Simulation summary

BaSi (Pnma), (010) surface, 6.1 Å film by hybrid DFT (HSE06) → work function Φ 2.6 eV